With rev-vdW-DF2, we obtain for AlCpCl adsorbed on Al/Sc-terminated Al3Sc(111) (remark: some starts fell apart, so it may be short-lived) a Al-Cl bond length within the adsorbate of 2.28 Å.

With rev-vdW-DF2, we obtain for adsorbed AlH(CH3)Cl on Al/Ir-terminated IrAl(110) (remark: a bond is so stretched that an adsorbate may be little more than its pieces) a Al-Cl bond length within the adsorbate of 2.27 Å.